Simulation summary

* ZrSiC₂ [P6₃mc]: GGA-PBE (remark: doubtful: it includes the strain energy of another functional's geometry) ΔHf -0.02 eV per atom
* Ti₂Rh₃Co₃ [P-4m2]: PET-OMat-S (machine-learned potential) ΔHf -0.45 eV per atom